HSE06 hybrid DFT gives RbBaAs (P6̄2m) an atomic volume of 37 Å^3/atom.
HSE06 hybrid DFT predicts that PbCuSbTe3 (P21/m) has a formation energy per atom of -0.2 eV per atom.
M06-2X gives Ge9Si (I-4) a computed band gap of 2.8 eV.
DFT (PBEsol) predicts that CaGd₂Zn₆ (P6/mmm) has an atomic volume of 20 Å^3/atom.
MS2 gives NaSnBi (P6₃mc) an average DOS within approximately ±0.2 eV of the Fermi level of 0.122 states/eV per atom.
DFT (PBEsol) gives Mg₂ScCrO₆ (C2/m) an average DOS within approximately ±0.2 eV of the Fermi level of 0.297 states/eV per atom, a degree of spin polarisation around E_F of 100 % and a maximum atom-resolved spin moment of 1.117 Bohr magnetons.
r2SCAN meta-GGA predicts that YMn2Co2 (I4/mmm) (remark: not the ground state; doubtful: it includes the strain energy of another functional's geometry) has a formation energy per atom of 0.1 eV per atom.
DFT (PBEsol) predicts that BaMgAgGa (R3m) (+1.2% uniaxial strain along [0001]) has a computed band gap of 0.0 eV.
HSE06 hybrid DFT gives Na₂Pt₃O₄ (Immm) a computed band gap of 1.7 eV.
r2SCAN meta-GGA predicts that PSeO (I4/mmm) has a formation energy per atom of 0.0 eV per atom.
HSE06 hybrid DFT gives In₃P₂As (Immm) an average DOS within approximately ±0.2 eV of the Fermi level of 0.438 states/eV per atom.
r2SCAN meta-GGA gives YInCO (R3̄m) a hole effective mass (harmonic mean over directions) of 0.272 m0, a Voigt–Reuss–Hill shear modulus of 76.42 GPa, a Hill-averaged Young's modulus of 193.2 GPa, a second-order elastic constant C11 of 272.5 GPa and a second-order elastic constant C12 of 70.34 GPa.
DFT (PBEsol) gives BaLaMnRuO₆ (I4̄) (remark: doubtful: a missing or small moment may come from starting with too little spin, or none) a total magnetic moment per atom of 0.3 μB/atom.
PET-MAD-S 1.6 (machine-learned potential) gives Ta₈W (I4/mmm) a second-order elastic constant C44 of 53.34 GPa, a Poisson's ratio ν_H in the Hill approximation of 0.371, an aggregate compressional wave velocity V_P of 3.428 km s⁻¹, an aggregate shear-wave velocity V_S of 1.554 km s⁻¹ and a Debye temperature (elastic) of 199.7 K.
vdW-DF2 gives ordered InP₀.₂₅As₀.₂₅Sb₀.₅ (Aem2) (remark: doubtful: it includes the strain energy of another functional's geometry) a relative energy E_rel (reference: I4̄2m ordering) of -10.38 meV atom⁻¹.
PET-MAD-S 1.6 (machine-learned potential) gives Pb₅HgS₆ (C2/m) ((001) in-plane biaxial strain of +0.8%) an energy relative to the unstrained structure of 0.776 meV atom⁻¹ and an average of the two in-plane principal stresses (tension taken as positive) of 0.595 GPa.